| Formula | Case | Method | Remark | Result |
|---|---|---|---|---|
| Ru(dmbd)(CO)3(ads) → Ru(CH3C(CH)C(CH2)CH3)(CO)3(ads) + H(ads) on Ru(0001) bearing 3.8 CO per square nanometre | 1.59 nm² cell, dmbd: 2,3-dimethylbutadiene | harmonic transition-state theory on rev-vdW-DF2 | this method missed its lab check on clean surfaces' barriers; may be too fast, as any rise to the separated fragments isn't counted | log10 of the reaction probability per collision from the gas (300 °C, if the layer doesn't block it) 0.0 |
| elementary step H2* → 2 H* on the Al/Co-terminated (110) surface of CoAl bearing 7.7 preadsorbed Cl per nm² | surface cell area 0.91 nm² | harmonic transition-state theory on optB88-vdW//rev-vdW-DF2 | the same calculation in rev-vdW-DF2 missed its lab check on clean surfaces' barriers; the program warned about an electronic state | log10 of the backward rate constant in s⁻¹ (300 °C, per site at unit coverages) -4.4; log10 of the reaction probability per collision from the gas (300 °C, if the layer doesn't block it) -12.3 |